Computed values

Crystal, Symmetry, System, Method, Remark, Result
monoclinic In3AlGeO8, Cm, -, DFT (PBEsol), -, wavenumber of the lowest-lying optical phonon at the Brillouin zone centre (negative if imaginary) 46.41 cm-1; ⟨ε_∞⟩ 4.428; long-wavelength refractive index n_∞ averaged over polarisation directions 2.104
rhombohedral Pt2Zr2GeSi, R3m, -, DFT (PBEsol), -, wavenumber of the lowest-lying optical phonon at the Brillouin zone centre (negative if imaginary) 82.44 cm-1; ⟨ε_∞⟩ 16.67; long-wavelength refractive index n_∞ averaged over polarisation directions 4.082
tetragonal Al3Pt2, I4/mmm, -, DFT (PBEsol), -, wavenumber of the lowest-lying optical phonon at the Brillouin zone centre (negative if imaginary) 80.86 cm-1
Mn4HgSTe4, R3m, -, MACE-MPA-0 (machine-learned potential), not the ground state, wavenumber of the lowest-lying optical phonon at the Brillouin zone centre (negative if imaginary) 19.25 cm-1
InAl4N5, Imm2, -2% biaxial strain in the (001) plane, DFT (PBEsol), -, "wavenumber of the lowest-lying optical phonon at the Brillouin zone centre (negative if imaginary) 111.8 cm-1; Tr(κ_L)/3 at 300 K 83.34 W m-1 K-1; mean phonon thermal conductivity κ_ph at 300 K, excluding phonon-isotope scattering 83.66 W m-1 K-1"
orthorhombic Cu4BaAs2, Cmmm, -, PET-OMAD-S (machine-learned potential), -, wavenumber of the lowest-lying optical phonon at the Brillouin zone centre (negative if imaginary) 27.90 cm-1
rhombohedral InAu5, R32, -, DFT (PBEsol), -, wavenumber of the lowest-lying optical phonon at the Brillouin zone centre (negative if imaginary) 42.64 cm-1; basal-plane ρ_e-ph at 300 K 8.255 μΩ-cm; c-axis electron-phonon resistivity at 300 K 7.676 μΩ-cm; λ_e-ph 0.370; electron mean free path (EMFP) at 300 K 13.46 nm
orthorhombic GaAlAu4Mg2Ca2, C222, -, hybrid DFT (HSE06), -, wavenumber of the lowest-lying optical phonon at the Brillouin zone centre (negative if imaginary) 44.35 cm-1
cubic BiTaNa2O6, Fm-3m, -, MACE-MPA-0 (machine-learned potential), -, wavenumber of the lowest-lying optical phonon at the Brillouin zone centre (negative if imaginary) -138.2 cm-1
orthorhombic ordered HgS0.75Se0.25, Pmm2, -, DFT (PBEsol), -, "wavenumber of the lowest-lying optical phonon at the Brillouin zone centre (negative if imaginary) 20.96 cm-1; Tr(κ_L)/3 at 300 K 0.955 W m-1 K-1; mean phonon thermal conductivity κ_ph at 300 K, excluding phonon-isotope scattering 0.957 W m-1 K-1"
monoclinic VOCl2Br, C2/m, in the TaOCl2Br lattice, r2SCAN+D3(BJ), -, wavenumber of the lowest-lying optical phonon at the Brillouin zone centre (negative if imaginary) -675.7 cm-1
Sc3S2, R-3m, +2.25% shear strain between [11-20] and [0001], hybrid DFT (HSE06), -, wavenumber of the lowest-lying optical phonon at the Brillouin zone centre (negative if imaginary) 135.2 cm-1